First-principles data

crystal  system  method  bond length from Mo to the ligand's O [Å]  shortest bond length from Mo to hydroxide [Å]  longest bond length from Mo to hydroxide [Å]  bond length from Mo to water [Å]
aqueous [Mo(H3SiO4)(OH)3(H2O)]  trigonal bipyramidal, triplet, ligand bound by 1 O, protonated at O ×3; ligand, in any protonation state: silicate  B3LYP-D4/C-PCM with no outer waters  2.015  1.909  1.920  2.214